| Crystal | Space group | Case | Functional | Result |
|---|---|---|---|---|
| Sn5TeS4 | Cmc2_1 | temperature: 600, bands: hse06, carriers: holes, doping: 19 | strained cells' levels (r²SCAN, without spin-orbit coupling) | deformation potential constant for holes 2.5 eV |
| LiPd2 | R-3m | - | r2SCAN | net magnetization 0.00 μ_B/atom |
| YBi2O4I | P4/mmm | - | HSE06 | E_f -1.94 eV atom⁻¹ |
| K2Hg2Sb2Te5Se | Pmn2_1 | - | r²SCANh | calculated Eg 1.58 eV |
| boron oxide-II | - | - | r2SCAN | optical dielectric constant 2.89; lowest zone-center optical phonon frequency 289 cm-1; highest zone-centre vibrational frequency including the LO shift 1537 cm-1; mean polar phonon frequency 828 cm-1 |
| Y3InN | Pm-3m | - | r2SCAN | modulus of elasticity in shear 70 GPa; Young's modulus (Y) 167 GPa |
| CdGa2SiN4 | Pmn2_1 | - | r²SCAN+rVV10 | K0 197 GPa |
| TaMoO4 | I4_1md | - | r²SCAN+U | net magnetization 0.00 μ_B/atom |
| Tl2Ag2Mo9Se11 | C2/c | - | HSE06 | net magnetization 0.00 μ_B/atom |
| Ag2Zn2ThSiO4(AsO4)2 | C2/c | - | HSE06 | calculated Eg 3.09 eV |
| V3W | Fm-3m | - | r2SCAN | net magnetization 0.00 μ_B/atom |
| Cu3ZnMnS5 | R3m | - | r2SCAN | K0 81 GPa |
| AlAs7 | P2_12_12_1 | - | r²SCAN+rVV10 | calculated Eg 1.07 eV |
| TlBaSn2O6 | Fm-3m | - | r²SCAN+rVV10 | volume 13.6 A^3/atom |
| CaInGaO4 | P21/c | - | HSE06 | E_f -2.14 eV atom⁻¹ |
| BaLa2ZnTeS4 | I4/mcm | - | r2SCAN | calculated smallest valence-to-conduction band separation at the same k-point 1.27 eV |